{"formula": "Sc(IO3)3", "sg": "R-3, rhombohedral", "xc": "r2SCAN+rVV10 shifted to the HSE06 gap", "refractive index at 589 nm (across c)": 2.11, "refractive index at 589 nm (along c)": 2.02}